Computed values

| formula | symmetry | functional | result | observed |
|---|---|---|---|---|
| NiIrO4 | Cmmm | r2SCAN+U | theoretical density 8.41 g/cm^3; DOS at EF 0.25 per eV per atom | - |
| rhombohedral Cu2AgP2 | R-3m | r2SCAN+rVV10 | theoretical density 6.24 g/cm^3; decomposition energy (negative if stable) 203 meV atom⁻¹; cohesive energy Ec 3.62 eV per atom; DOS at EF 0.57 per eV per atom | - |
| (ClOF3)(ClF3) | P212121 | r2SCAN+rVV10 | theoretical density 2.58 g/cm^3; cohesive energy Ec 1.84 eV per atom | - |
| monoclinic InZrSbO6 | P21 | r2SCAN+rVV10 | theoretical density 6.40 g/cm^3; decomposition energy (negative if stable) 27 meV atom⁻¹; cohesive energy Ec 5.60 eV per atom | - |
| monoclinic Cd4BeO5 | P21 | DFT (r2SCAN) | theoretical density 6.91 g/cm^3; decomposition energy (negative if stable) 128 meV atom⁻¹; cohesive energy Ec 3.70 eV per atom | - |
| monoclinic BaY3InSi2 | Pm | DFT (r2SCAN) | theoretical density 4.82 g/cm^3; decomposition energy (negative if stable) 32 meV atom⁻¹; cohesive energy Ec 4.44 eV per atom; DOS at EF 0.54 per eV per atom | - |
| orthorhombic silicon dioxide | Pnma | DFT (r2SCAN) | theoretical density 2.88 g/cm^3; decomposition energy (negative if stable) 183 meV atom⁻¹; cohesive energy Ec 6.29 eV per atom | SiO2 (amorphous, fused quartz fiber): density 2.2 g/cm³; SiO2 (α-quartz, P3221): cohesive energy 1859 kJ/mol (298 K, enthalpy of atomisation from thermochemical data) |
| PrGaAl | P-6m2 | DFT (r2SCAN) | theoretical density 5.57 g/cm^3; decomposition energy (negative if stable) -8 meV atom⁻¹; DOS at EF 0.44 per eV per atom | - |
| trigonal BaZnAs2O5 | P3221 | DFT (r2SCAN) | theoretical density 5.09 g/cm^3; cohesive energy Ec 4.51 eV per atom | - |
| rhombohedral Zn2Sc2S5 | R-3m | r2SCAN+rVV10 | theoretical density 3.28 g/cm^3; cohesive energy Ec 4.51 eV per atom | - |
| cubic Fe5GeO8 | F-43m | DFT (r2SCAN) | theoretical density 5.44 g/cm^3; decomposition energy (negative if stable) 30 meV atom⁻¹; cohesive energy Ec 5.16 eV per atom | - |
| triclinic AuHfTiO5 | P-1 | r2SCAN+U | theoretical density 8.15 g/cm^3; decomposition energy (negative if stable) 58 meV atom⁻¹ | - |
| rhombohedral AlB | R-3m | DFT (r2SCAN) | theoretical density 2.43 g/cm^3; decomposition energy (negative if stable) 267 meV atom⁻¹; cohesive energy Ec 4.67 eV per atom; DOS at EF 0.23 per eV per atom | - |
| NaCuVF7 | C2/c | r2SCAN+U | theoretical density 3.17 g/cm^3; decomposition energy (negative if stable) 4 meV atom⁻¹ | - |
| triclinic InTiF6 | P-1 | r2SCAN+U | theoretical density 4.06 g/cm^3; decomposition energy (negative if stable) 4 meV atom⁻¹ | - |
| BeAl2Sn2N4 | Pmc21 | r2SCAN+rVV10 | theoretical density 5.11 g/cm^3; decomposition energy (negative if stable) 74 meV atom⁻¹; cohesive energy Ec 5.08 eV per atom; DOS at EF 0.07 per eV per atom | - |